When neutral antisite selenium on the germanium sublattice (next to 1 S) in Ge6SSeTe4 in Pm, #6 (24-atom supercell, elemental reference states) is calculated with hybrid DFT (HSE06) (remark: doubtful: it includes the strain energy of another functional's geometry), the formation enthalpy is 0.77 eV.
When the (10-10) surface of Sr3RhIn3Sn2 in P-62m, #189 (20.0 Å thick film) is calculated with DFT-PBEsol, the work function φ is 3.15 eV.
When the (001) surface of BaNiGe in Cmce (7.7 Å film) is calculated with DFT (r2SCAN), the E_surf is 1.07 J m⁻².
We ran MACE-MPA-0 (machine-learned potential) on Ti3NiAgAl in I4/mmm and found that its cell volume per atom is 15.6 A^3/atom.
When LaY2Fe8Ni in R3m, #160 is calculated with DFT-PBEsol, the E_form is -0.03 eV atom⁻¹.
When Cu5Au3In in Imm2 is calculated with DFT (LDA), the mean density of states in a window of roughly ±0.4 eV centred on EF is 0.306 states/eV per atom.
We ran MACE-MPA-0 (machine-learned potential) on RuPb8 in P-62m, #189 and found that its single-crystal elastic constant C44 is 10.91 GPa, its frequency of the highest optical mode at Γ in the computed cell is 117.2 1/cm, its Hill-averaged Poisson ratio is 0.400, its polycrystalline longitudinal sound velocity is 2.148 km s⁻¹, its speed of sound (shear waves, polycrystal) is 0.879 km s⁻¹ and its elastic Debye temperature θD is 96.33 K.
We ran DFT (r2SCAN) on germanium on the phosphorus site in NaScP2S6 in Fdd2, #43 (doped with 12.5% germanium) and found that its unit-cell edge length a is 8.238 Å, its lattice parameter b is 11.33 Å, its c lattice constant is 21.88 Å, its average distance from the dopant site to its 4 nearest neighbors is 2.249 Å and its ΔV/V (per-atom volumes) is 0.617 %.
When the (100) surface of Ta2Co2Al in P4/mbm, #127 (13.6 Å thick film) is calculated with OFR2, the work function φ is 4.15 eV.
When α-Sr2VO4 in I4/mmm is calculated with PBEsol+DMFT, the largest persistent d-electron local moment in the paramagnet is 0.688 Bohr magnetons and the maximum short-time (τ = 0) d-shell moment is 1.578 Bohr magnetons.
We ran hybrid DFT (HSE06) on SrZn2 in P63/mmc, #194 (remark: doubtful: it includes the strain energy of another functional's geometry) and found that its E_form is -0.14 eV atom⁻¹.
When Mo2Ru3Ni in P3m1, #156 is calculated with DFT-PBEsol, the mean density of states in a window of roughly ±0.2 eV centred on EF is 1.053 states/eV per atom, the GH is 122.2 GPa, the VRH Young's modulus is 321.8 GPa, the single-crystal elastic constant C11 is 448.1 GPa, the single-crystal elastic constant C12 is 246.8 GPa and the single-crystal elastic constant C13 is 180.1 GPa.
We ran r²SCAN+SOC on Cr2Pd3Pt5 in Pm, #6 (remark: not the ground state) and found that its mean density of states in a window of roughly ±0.4 eV centred on EF is 1.131 states/eV per atom, its largest atomic spin magnetic moment is 3.350 Bohr magnetons and its highest atom-resolved orbital moment mL in absolute value is 0.101 Bohr magnetons.
When silver on the nickel site in SrCuNiP2 in I-4m2, #119 (site fraction 1/5) is calculated with DFT-PBEsol, the substitution energy is 1.07 eV.
We ran hybrid DFT (HSE06) on the (110) surface of tetragonal germanium phosphide in I4mm, #107 (7.5 Å thick film) and found that its mean density of states in a window of roughly ±0.2 eV centred on EF is 0.311 states/eV per atom.
We ran hybrid DFT (HSE06) on the (010) surface of Ca2SiO4 in C2/c (11.0 Å film) and found that its ionization potential is 7.40 eV.
When nickel diselenite (NiSe2O5) in C2/c, #15 is calculated with DFT (LDA), the largest atomic spin magnetic moment is 1.538 Bohr magnetons.
When vanadium on the titanium site (site 4 of 4) in ordered Hf0.125Ti0.875N in C2/m, #12 (site fraction 1/21) is calculated with r²SCAN+SOC, the mean density of states in a window of roughly ±0.4 eV centred on EF is 0.424 states/eV per atom.
We ran r²SCAN+D3(BJ) on a neutral nitrogen vacancy (next to 6 Sc) in ordered Sc0.5In0.5N in Pmmm, #47 (24-atom supercell, elemental reference states) and found that its formation enthalpy is 5.01 eV.
We ran DFT-PBEsol on Pt2Ag3 in I4/mmm, #139 and found that its bulk modulus B is 175 GPa.
When TaZn2 in P63/mmc, #194 is calculated with MS-PBEl (remark: doubtful: the average over energy may be far from the value at the Fermi level itself, and can even change the other way), the mean density of states in a window of roughly ±0.4 eV centred on EF is 0.602 states/eV per atom.
We ran DFT-PBEsol on the (11-20) surface of Sc2PBi in P63/mmc (7.6 Å film) and found that its calculated Eg is 0.00 eV.
We ran DFT-PBEsol on the (010) surface of Pb4SnSe4Te in Cm (6.5 Å film) and found that its ionization potential is 4.48 eV.
When a neutral native selenium interstitial in Zn5S2SeTe2 in Cm, #8 (30-atom supercell, elemental reference states) is calculated with SOGGA (remark: doubtful: it includes the strain energy of another functional's geometry), the formation enthalpy is 1.34 eV.
We ran DFT-PBEsol on a neutral native nickel interstitial in K3NiO2 in P41212, #92 (24-atom supercell, elemental reference states) and found that its formation enthalpy is 1.26 eV.
We ran DFT-PBEsol on Sr3In3Sn2GeH3 in R3 and found that its hole effective mass (harmonic mean over directions) is 0.140 m0, its GH is 29.30 GPa, its VRH Young's modulus is 71.32 GPa, its frequency of the highest optical mode at Γ in the computed cell is 1098 1/cm, its ΔH_mix relative to SrInGeH (P3m1) and SrInSnH (P3m1) is 1.322 meV per atom and its Hill-averaged Poisson ratio is 0.217.
We ran DFT (r2SCAN) on a nanosheet of Pd5SnSe2 in I4/mmm, #139 (2-layer stack) and found that its work function φ is 5.01 eV.
When the (001) surface of Ta6RhPt5 in Immm, #71 (11.8 Å thick film) is calculated with SCAN+rVV10, the work function φ is 4.70 eV.
We ran DFT-PBEsol on La3Pt4Ga4 in Immm and found that its E_form is -0.95 eV atom⁻¹.
We ran r²SCAN+rVV10 on a neutral Fe vacancy in FeZrF6 in Fm-3m (32-atom cell, from the pure elements) (remark: doubtful: the run may have ended in a false, metastable or unconverged electronic or spin state) and found that its formation enthalpy is 1.83 eV.
We ran r²SCAN+rVV10 on the (110) surface of WTiO4 in Pmc21, #26 (3.6 Å thick film) (remark: doubtful: it includes the strain energy of another functional's geometry) and found that its E_surf is 0.57 J m⁻².
When copper on the gallium site in MAX-phase V2GaC (site fraction 1/8) is calculated with DFT-PBEsol, the mean density of states in a window of roughly ±0.4 eV centred on EF is 0.563 states/eV per atom.